Simulation summary

gaseous Pd(MeCp)(allyl), name: (allyl)(methylcyclopentadienyl)palladium by ωB97X-D3(BJ) => Hirshfeld atomic charge of Pd 0.60 e, Hirshfeld charge of the methylcyclopentadienyl group -0.38 e, Hirshfeld fragment charge q(allyl) -0.23 e